Calculated properties

Compound & Symmetry & System & Theory & Remark & Result \\
\hline
monoclinic hafnia & - & sulfur substituting for oxygen paired with barium substituting for hafnium, charge -2, on the O site with 3 Hf at 2.04 to 2.14 Å, atom: Hf with 6 O at 2.02 to 2.25 Å and 1 S at 2.44 Å, 2.4 Å from the defect & PBEsol ΔSCF on r²SCAN geometries & such values missed their lab check, which had only other elements; the frozen core may make Hf's shifts 10 to 20% too large & Hf 4f core-electron binding energy shift (ΔCEBE) relative to the pristine lattice -0.69 eV \\
Ge dangling bond (backed by two Si and one Ge) with added OH near the interface of SiO2 on relaxed Si0.5Ge0.5(001) & - & 0.5 Å into the Si0.5Ge0.5 from interface 2 & DFT-r2SCAN & one site in one model; the site was built around H, so may be tight; a lower structure may be missing; not checked against measurements & passivation reaction energy (negative if exothermic) exchanging atoms with O2 molecules and H2 molecules at a Fermi level at mid-gap of Si0.5Ge0.5 -3.00 eV; H2O-based passivation reaction energy with 1/2 H2 by-product (negative if exothermic), Fermi energy at mid-gap of Si0.5Ge0.5 -0.52 eV \\
cubic dysprosia & - & bromine substituting for oxygen & DFT-r2SCAN & - & N_unpaired (q = +1) 0.0; N_unpaired (q = 0) 1 \\
m-zirconium dioxide & - & chromium substituting for zirconium, charge +1, spin 1/2, about C1 symmetry, nucleus: O with 1 Cr at 1.84 Å and 2 Zr at 2.11 to 2.13 Å, 1.84 Å from the atom with the most spin & DFT-HSE06 & - & local p-channel spin population (PAW-sphere projection) -0.022 electrons \\
pristine AlN(10-10) & - & Si atom (bonded to H and 3 Cl, and to N of the surface) of intact adsorbed SiHCl3, coverage 1.08 per nm² & r²SCAN on r²SCAN+rVV10 geometries & partly dissociated, with a bond stretched by over 18%; at best metastable, as a reacted form is lower & net Bader charge of the silicon atom in the ground state 2.86 e; Bader charge on Si in the core-hole state, including the charge of the hole 2.27 e; change in adsorbate Bader electron population from the ground state to the core-hole state (overestimates electron transfer) 0.45 \\
cubic Y2O3 & Ia-3 & Al on Y's site next to N on O's site, charge +3, C1 symmetry, local vibrational mode: the 6th highest of 6 & DFT-r2SCAN & its lab check passed, but had no case like this; may lie within the host's longitudinal optical band & wave number within the harmonic approximation 629 cm^-1 \\
Co(0001) (clean surface) & - & C atom (bonded to 2 H, C and Al; C-C 1.53 Å, C-Al 1.98 Å) of intact adsorbed AlEt3, coverage 1.19 per nm² & RPBE ΔSCF on r²SCAN+rVV10 geometries & not checked against measurements; partly dissociated, with a bond stretched by over 18%; at best metastable, as a reacted form is lower & core-level C 1s binding-energy shift (relative to C bonded to 2 H, C and Al in gaseous AlEt3, after adding the adsorbate-free surface's work function) -1.12 eV \\
the reaction Pt(CH3)3(Cp)* + H* → Pt(CH3)3* + CpH* on Pt(111) & - & - & rev-vdW-DF2 & this method puts whole depositions too far uphill & surface reaction energy ΔE, each adsorbate in its own cell -2.26 eV \\
P_C with additional H in the near-interface region of SiO2/4H-SiC(11-20) & - & 2.1 Å into the 4H-SiC from interface 1 & HISS & one site in one model; a metastable level in HSE06; includes a wider rearrangement of the stack; its depth differs with its charge; the same calculation in HSE06 missed its lab check & thermodynamic transition level ε(+2/+1) relative to the 4H-SiC valence band maximum 1.44 eV \\
non-crystalline In-Ga oxide of metal composition In:Ga = 3:1 & - & O atom (bonded to 3 In and 1 Ga; 2.62 Å from the defect) at interstitial H (charge +1; as a hydroxyl; nearest metals Ga at 2.5 Å, In at 2.6 Å, In at 2.9 Å, In at 3.0 Å and In at 3.1 Å) & HSE06 on r²SCAN geometries & such values missed their lab check; a learned potential made the glass & C_Q (e²qQ/h) of ¹⁷O -4.66 MHz \\
the reaction Ti(CH3)2Cp2* → Ti(CH3)Cp2* + CH3* on Si-terminated C54-TiSi2(111) precovered with 13.2 H per nm² & - & 1.82 nm² cell & RPBE//rev-vdW-DF2 & the surface itself rearranges; the layer rearranges into a lower form than its reference; the layer has a lower arrangement that the search missed; counts from the reactant's rearranged layer; the top may be too high, as its layer is in a higher form than the reactant's; the search may have missed a lower arrangement of the layer; may include a further rebuilding of the surface; only an estimate, as no saddle converged; the reactant is unbound in this method, so this means little & activation barrier relative to the adsorbed reactant 0.77 eV \\
8-formula-unit BaTiO3 perovskite supercell with 4 Bi substituted for Ba and 4 Sc for Ti & - & one quasi-random cell, stress-free, space group Cc & r²SCAN+rVV10 & not checked against measurements & effective CN of Bi atoms 4.8; maximum displacement of bismuth atoms from their ideal sites 0.76 Å; average Ti–ligand bond length 1.911 Å; shortest bond distance involving titanium 1.773 Å; effective CN of Ti atoms 4.6; maximum displacement of titanium atoms from their ideal sites 0.32 Å \\
silver interstitial in amorphous Al2O3 & - & Fermi level at mid-gap & HSE06 on r²SCAN geometries & not checked against measurements; a learned potential made the glass & energetically favored charge state 1 e \\
splitting of surface-bound Si3H8 into surface-bound SiH3SiH2SiH2 and H on the Ni/Si-terminated (111) face of NiSi already carrying 6.9 adsorbed chlorine atoms per square nanometer & - & 1.16 nm² cell & rev-vdW-DF2 & this method missed its lab check on clean surfaces' barriers; any barrier to entering the layer is left out & ETS − E(gas-phase reactant) -0.26 eV \\
fluorinated α-Al2O3(0001), with 15.3 F per nm² & - & ligand transfer F* + Si(CH3)3(OCH3) → OCH3* + SiF(CH3)3, which hands OCH3 to a top Al atom (originally bonded to 3 O and 3 F), 1.37 nm² cell & ωB97M-V//r²SCAN+rVV10 & not checked against measurements; a surface atom is also pulled from its site & reaction energy from the separated reactants to the adsorbed products, before desorption 1.28 eV \\
α-cristobalite SiO2(101) surface with 4.9 single silanol groups/nm² & - & reaction O-AlMe(OiPr)* + OH → O-AlMe(OCMe2)* + H2O (hydrogen abstraction by a radical; following O-H* + AlMe2(OiPr) → O-AlMe(OiPr)* + CH4; the grafted Al is bonded to one O and one OH of the surface), 1.63 nm² cell & HSE06-D3(BJ)//r²SCAN+rVV10 & not checked against measurements & E_rxn (non-interacting reactants to non-interacting products) -1.12 eV; reaction energy from isolated reactants to adsorbed products (before desorption) -1.72 eV; energy of desorption of the volatile reaction product 0.60 eV \\